Simulation summary

According to ωB97X-D3(BJ), the gas-phase proton-transfer reaction PtHCl(CO)2 + H2 → PtH2(CO)2 + HCl has a r_Pt–H (new bond in product 1) of 1.60 Å, a Mayer bond order of the first product's new platinum–hydrogen bond of 0.85, a net atomic charge of Pt in the first product by Hirshfeld partitioning of 0.11 e, a d(H–Cl) of the new bond in the second product of 1.28 Å and a MBO of the newly formed H–Cl bond in product 2 of 0.99.